- AlI$_{3}$(ads) → AlI$_{2}$(ads) + I(ads) on Al$_{3}$Ta(110) (Al termination, Cl precoverage 8.6 nm⁻²), supercell area of 1.4 nm²: harmonic transition-state theory on rev-vdW-DF2 (remark: this method missed its lab check on clean surfaces' barriers; the surface itself rearranges; the layer rearranges into a lower form than its reference; the layer has a lower arrangement that the search missed; counts from the reactant's rearranged layer; may include a further rebuilding of the surface; may be too fast, as any rise to the separated fragments isn't counted) log10 of the rate constant of the forward reaction in s⁻¹ at 200 °C -1.3, log10 of the rate constant of the forward reaction in s⁻¹ at 300 °C 1.1, log10 of the rate constant of the forward reaction in s⁻¹ at 400 °C 2.8
- reaction Rh(C2H4)2(acac)* → Rh(C2H4)2* + acac* on Rh(111) precovered with 10.2 H per nm², 1.57 nm² cell, acac: acetylacetonate: harmonic transition-state theory on RPBE//rev-vdW-DF2 (remark: may be too fast, as any rise to the separated fragments isn't counted; the reactant is unbound in this method, so this means little) log10 of the rate constant of the forward reaction in s⁻¹ at 200 °C 9.4, log10 of the rate constant of the forward reaction in s⁻¹ at 300 °C 10.2, log10 of the rate constant of the forward reaction in s⁻¹ at 400 °C 10.7
- reaction Sc(Me-amd)3* → Sc(CH3NC(CH3)NCH2)(Me-amd)2* + H* on Al/Sc-terminated Al3Sc(111) precovered with 3.4 C2H5 per nm², 2.03 nm² cell, Me-amd: N,N'-dimethylacetamidinate: harmonic transition-state theory on r2SCAN+rVV10//rev-vdW-DF2 (remark: the same calculation in rev-vdW-DF2 missed its lab check on clean surfaces' barriers; may be too fast, as any rise to the separated fragments isn't counted) log10 of the rate constant of the forward reaction in s⁻¹ at 200 °C 3.2, log10 of the rate constant of the forward reaction in s⁻¹ at 300 °C 4.9, log10 of the rate constant of the forward reaction in s⁻¹ at 400 °C 6.0, common logarithm of the reaction probability per surface collision from the gas phase at 300 °C, layer blocking not included -6.6
- the reaction MoO2I2* → MoO2I* + I* on Mo(110) precovered with 10.7 H per nm², 1.12 nm² cell: harmonic transition-state theory on rev-vdW-DF2 (remark: this method missed its lab check on clean surfaces' barriers; it may split as it lands; may be too fast, as any rise to the separated fragments isn't counted) log10 of the rate constant of the forward reaction in s⁻¹ at 200 °C 11.3, log10 of the rate constant of the forward reaction in s⁻¹ at 300 °C 11.5, log10 of the rate constant of the forward reaction in s⁻¹ at 400 °C 11.6
- the reaction CHOH* → HCO* + H* on Al/Ru-terminated RuAl(110): harmonic transition-state theory on r2SCAN+rVV10//rev-vdW-DF2 (remark: the same calculation in rev-vdW-DF2 missed its lab check on barriers; the slab's lower magnetic state isn't used; further bonds break past the saddle) log10 of the rate constant of the forward reaction in s⁻¹ at 200 °C 6.1, log10 of the rate constant of the forward reaction in s⁻¹ at 300 °C 7.3, log10 of the rate constant of the forward reaction in s⁻¹ at 400 °C 8.3, log₁₀(k_−1/s⁻¹), reverse step, per site with θ = 1 for each reacting adsorbate, T = 300 °C -2.3
- reaction Ru(cymene)(tmm)* → Ru(CH2C(CH)CH2)(cymene)* + H* on Ru(0001) precovered with 3.8 NH per nm², 1.59 nm² cell, cymene: p-cymene, tmm: trimethylenemethane: harmonic transition-state theory on r2SCAN+rVV10//rev-vdW-DF2 (remark: the same calculation in rev-vdW-DF2 missed its lab check on clean surfaces' barriers; may be too fast, as any rise to the separated fragments isn't counted) log10 of the rate constant of the forward reaction in s⁻¹ at 200 °C 7.7, log10 of the rate constant of the forward reaction in s⁻¹ at 300 °C 8.7, log10 of the rate constant of the forward reaction in s⁻¹ at 400 °C 9.5
- the reaction SiHCl2* → SiHCl* + Cl* on Si/Ti-terminated C54-TiSi2(131) (axes a < b < c): harmonic transition-state theory on optB88-vdW//rev-vdW-DF2 (remark: the same calculation in rev-vdW-DF2 missed its lab check on barriers; no saddle, as the path falls straight to the products) log10 of the rate constant of the forward reaction in s⁻¹ at 200 °C 12.4, log10 of the rate constant of the forward reaction in s⁻¹ at 300 °C 12.4, log10 of the rate constant of the forward reaction in s⁻¹ at 400 °C 12.3, log₁₀(k_−1/s⁻¹), reverse step, per site with θ = 1 for each reacting adsorbate, T = 300 °C 4.3
- reaction TiCl4* → TiCl3* + Cl* on Al-terminated γ-TiAl(110) precovered with 8.8 H per nm², supercell area of 1.37 nm²: harmonic transition-state theory on rev-vdW-DF2 (remark: this method missed its lab check on clean surfaces' barriers; may be too fast, as any rise to the separated fragments isn't counted) log10 of the rate constant of the forward reaction in s⁻¹ at 200 °C 8.2, log10 of the rate constant of the forward reaction in s⁻¹ at 300 °C 9.1, log10 of the rate constant of the forward reaction in s⁻¹ at 400 °C 9.7, common logarithm of the reaction probability per surface collision from the gas phase at 300 °C, layer blocking not included 0.0
- CH$_{3}$I* → CH$_{3}$* + I* on Al/Cu-terminated θ-CuAl$_{2}$(101): harmonic transition-state theory on RPBE//rev-vdW-DF2 log10 of the rate constant of the forward reaction in s⁻¹ at 200 °C 3.5, log10 of the rate constant of the forward reaction in s⁻¹ at 300 °C 5.0, log10 of the rate constant of the forward reaction in s⁻¹ at 400 °C 6.1, log₁₀(k_−1/s⁻¹), reverse step, per site with θ = 1 for each reacting adsorbate, T = 300 °C -8.4, log10 of the reaction probability per gas-surface collision at 300 °C -10.5
- reaction CH$_{2}$CHCH(CH$_{2}$)O* + O* → CH$_{2}$CCH(CH$_{2}$)O* + OH* on the Ir(100) surface: harmonic transition-state theory on r2SCAN+rVV10//rev-vdW-DF2 (remark: the same calculation in rev-vdW-DF2 missed its lab check on barriers) common logarithm of the rate constant of the forward reaction in s⁻¹ per site, at 200 °C and unit coverages 1.6, common logarithm of the rate constant of the forward reaction in s⁻¹ per site, at 300 °C and unit coverages 3.6, common logarithm of the rate constant of the forward reaction in s⁻¹ per site, at 400 °C and unit coverages 5.0, log₁₀(k_−1/s⁻¹), reverse step, per site with θ = 1 for each reacting adsorbate, T = 300 °C 1.9
- reaction Ni(iPr-amd)2* → Ni(iPr-amd)* + iPr-amd* on Ni/Si-terminated NiSi(010) (axes b < a < c), iPr-amd: N,N'-diisopropylacetamidinate: harmonic transition-state theory on rev-vdW-DF2 (remark: this method missed its lab check on barriers; the surface itself rearranges) log10 of the rate constant of the forward reaction in s⁻¹ at 200 °C 8.8, log10 of the rate constant of the forward reaction in s⁻¹ at 300 °C 9.3, log10 of the rate constant of the forward reaction in s⁻¹ at 400 °C 9.7
- Si$_{3}$H$_{8}$* → SiH$_{3}$SiH$_{2}$SiH$_{2}$* + H* step on Si-terminated t-MoSi$_{2}$(112) at a CO precoverage of 9.7 nm⁻², supercell area of 1.24 nm²: harmonic transition-state theory on optB88-vdW//rev-vdW-DF2 (remark: the same calculation in rev-vdW-DF2 missed its lab check on clean surfaces' barriers; the surface itself rearranges; the layer rearranges into a lower form than its reference; the layer has a lower arrangement that the search missed; counts from the reactant's rearranged layer; the top may be too high, as its layer is in a higher form than the reactant's; may include a further rebuilding of the surface) log10 of the rate constant of the forward reaction in s⁻¹ at 200 °C -6.4, log10 of the rate constant of the forward reaction in s⁻¹ at 300 °C -3.1, log10 of the rate constant of the forward reaction in s⁻¹ at 400 °C -0.8
- the reaction Al(iPr-amd)(C2H5)* → Al(C2H5)* + iPr-amd* on Al-terminated Ni2Al3(10-11), iPr-amd: N,N'-diisopropylacetamidinate: harmonic transition-state theory on rev-vdW-DF2 (remark: this method missed its lab check on barriers) log10 of the rate constant of the forward reaction in s⁻¹ at 200 °C 2.8, log10 of the rate constant of the forward reaction in s⁻¹ at 300 °C 4.9, log10 of the rate constant of the forward reaction in s⁻¹ at 400 °C 6.4, log₁₀(k_−1/s⁻¹), reverse step, per site with θ = 1 for each reacting adsorbate, T = 300 °C 2.1
- elementary step SiHCl$_{3}$* → SiCl$_{3}$* + H* on NbSi$_{2}$(10-12) (Si termination) with CH$_{3}$O pre-adsorbed at 3.9 per nm², supercell area of 1.53 nm²: harmonic transition-state theory on rev-vdW-DF2 (remark: this method missed its lab check on clean surfaces' barriers; it may split as it lands; the saddle is mainly another motion than the bond's breaking; may be too fast, as any rise to the separated fragments isn't counted) log10 of the rate constant of the forward reaction in s⁻¹ at 200 °C 9.2, log10 of the rate constant of the forward reaction in s⁻¹ at 300 °C 9.7, log10 of the rate constant of the forward reaction in s⁻¹ at 400 °C 10.0
- adsorbed MoI$_{2}$ + adsorbed H → adsorbed MoI + adsorbed HI on Si-terminated Mo$_{5}$Si$_{3}$(110): harmonic transition-state theory on optB88-vdW//rev-vdW-DF2 (remark: the same calculation in rev-vdW-DF2 missed its lab check on barriers; the path's real top is probably higher; only an estimate, as no saddle converged) common logarithm of the rate constant of the forward reaction in s⁻¹ per site, at 200 °C and unit coverages -15.0, common logarithm of the rate constant of the forward reaction in s⁻¹ per site, at 300 °C and unit coverages -10.0, common logarithm of the rate constant of the forward reaction in s⁻¹ per site, at 400 °C and unit coverages -6.4, log₁₀(k_−1/s⁻¹), reverse step, per site with θ = 1 for each reacting adsorbate, T = 300 °C 12.1
- reaction Al(hfac)I2* → AlI2* + hfac* on Al/Cu-terminated η2-CuAl(001) (axes b < c < a), hfac: hexafluoroacetylacetonate: harmonic transition-state theory on r2SCAN+rVV10//rev-vdW-DF2 (remark: the same calculation in rev-vdW-DF2 missed its lab check on barriers; DFT didn't follow the whole path) log10 of the rate constant of the forward reaction in s⁻¹ at 200 °C 4.2, log10 of the rate constant of the forward reaction in s⁻¹ at 300 °C 5.8, log10 of the rate constant of the forward reaction in s⁻¹ at 400 °C 7.0, log₁₀(k_−1/s⁻¹), reverse step, per site with θ = 1 for each reacting adsorbate, T = 300 °C 8.1, log10 of the reaction probability per gas-surface collision at 300 °C 0.0
- reaction Co(tmeda)Cl2* → Co(CH3N(CH3)CH2CHN(CH3)CH3)Cl2* + H* on Si-terminated CoSi2(111) precovered with 8.1 Cl per nm², 1.49 nm² cell, tmeda: tetramethylethylenediamine: harmonic transition-state theory on r2SCAN+rVV10//rev-vdW-DF2 (remark: the same calculation in rev-vdW-DF2 missed its lab check on clean surfaces' barriers; the surface itself rearranges; the barrier may be far too high, as the path may not begin at the reactant's lowest pose; may be too fast, as any rise to the separated fragments isn't counted) log10 of the rate constant of the forward reaction in s⁻¹ at 200 °C -11.8, log10 of the rate constant of the forward reaction in s⁻¹ at 300 °C -7.5, log10 of the rate constant of the forward reaction in s⁻¹ at 400 °C -4.5
- reaction Si3H8* → SiH3SiH2* + SiH3* on Si-terminated MnP-type RhSi(011) (axes b < a < c) precovered with 10.1 F per nm², supercell area of 1.58 nm²: harmonic transition-state theory on RPBE//rev-vdW-DF2 (remark: the surface itself rearranges; the layer rearranges into a lower form than its reference; the layer has a lower arrangement that the search missed; counts from the reactant's rearranged layer; the top may be too high, as its layer is in a higher form than the reactant's; may include a further rebuilding of the surface; only an estimate, as no saddle converged; the reactant is unbound in this method, so this means little) log10 of the rate constant of the forward reaction in s⁻¹ at 200 °C -3.6, log10 of the rate constant of the forward reaction in s⁻¹ at 300 °C -0.5, log10 of the rate constant of the forward reaction in s⁻¹ at 400 °C 1.6
- reaction Al(EtCp)Cl2* → Al(EtCp)Cl* + Cl* on Al/Co-terminated CoAl(110): harmonic transition-state theory on RPBE//rev-vdW-DF2 (remark: an adsorbate's ring lies on the surface, and has nearly left its metal) log10 of the rate constant of the forward reaction in s⁻¹ at 200 °C 11.5, log10 of the rate constant of the forward reaction in s⁻¹ at 300 °C 11.7, log10 of the rate constant of the forward reaction in s⁻¹ at 400 °C 11.8, log₁₀(k_−1/s⁻¹), reverse step, per site with θ = 1 for each reacting adsorbate, T = 300 °C 9.8
- the reaction Ni(CH2CHCH2)2* → Ni(CH2CHCH2)* + CH2CHCH2* on Al-terminated NiAl(100): harmonic transition-state theory on rev-vdW-DF2 (remark: this method missed its lab check on barriers) log10 of the rate constant of the forward reaction in s⁻¹ at 200 °C 13.0, log10 of the rate constant of the forward reaction in s⁻¹ at 300 °C 13.1, log10 of the rate constant of the forward reaction in s⁻¹ at 400 °C 13.1, log₁₀(k_−1/s⁻¹), reverse step, per site with θ = 1 for each reacting adsorbate, T = 300 °C 3.0, log10 of the reaction probability per gas-surface collision at 300 °C 0.0
- decomposition of adsorbed Hf(HCl)(NH)Cl$_{3}$ to adsorbed Hf(NH)Cl$_{3}$ and adsorbed HCl on Hf/N-terminated HfN(100): harmonic transition-state theory on r2SCAN+rVV10//rev-vdW-DF2 (remark: the same calculation in rev-vdW-DF2 missed its lab check on barriers; freeing the products takes more than this barrier; only an estimate, as no saddle converged; a reactant or product has no intact minimum) log10 of the rate constant of the forward reaction in s⁻¹ at 200 °C 9.0, log10 of the rate constant of the forward reaction in s⁻¹ at 300 °C 9.6, log10 of the rate constant of the forward reaction in s⁻¹ at 400 °C 10.0
- reaction ScCp2Cl* + Si* → ScCp2* + SiCl* on Sc/Si-terminated ScSi(010) (axes c < a < b): harmonic transition-state theory on r2SCAN+rVV10//rev-vdW-DF2 (remark: the same calculation in rev-vdW-DF2 missed its lab check on barriers; no saddle, and the path may rise further) common logarithm of the rate constant of the forward reaction in s⁻¹ per site, at 200 °C and unit coverages -16.4, common logarithm of the rate constant of the forward reaction in s⁻¹ per site, at 300 °C and unit coverages -11.3, common logarithm of the rate constant of the forward reaction in s⁻¹ per site, at 400 °C and unit coverages -7.7
- Ti$_{5}$Si$_{3}$(0001), Si/Ti-terminated: cyclo[CCHCHCHCHCH]* → cyclo[CCCHCHCHCH]* + H*: harmonic transition-state theory on rev-vdW-DF2 (remark: this method missed its lab check on barriers; the program warned about an electronic state) log10 of the rate constant of the forward reaction in s⁻¹ at 200 °C 8.2, log10 of the rate constant of the forward reaction in s⁻¹ at 300 °C 9.1, log10 of the rate constant of the forward reaction in s⁻¹ at 400 °C 9.7, log₁₀(k_−1/s⁻¹), reverse step, per site with θ = 1 for each reacting adsorbate, T = 300 °C -4.9
- reaction TaCp(CO)4* → TaCp(CO)3* + CO* on N-terminated ε-TaN(10-11): harmonic transition-state theory on rev-vdW-DF2 (remark: this method missed its lab check on barriers) log10 of the rate constant of the forward reaction in s⁻¹ at 200 °C 8.3, log10 of the rate constant of the forward reaction in s⁻¹ at 300 °C 9.3, log10 of the rate constant of the forward reaction in s⁻¹ at 400 °C 10.0, log₁₀(k_−1/s⁻¹), reverse step, per site with θ = 1 for each reacting adsorbate, T = 300 °C -9.2, log10 of the reaction probability per gas-surface collision at 300 °C 0.0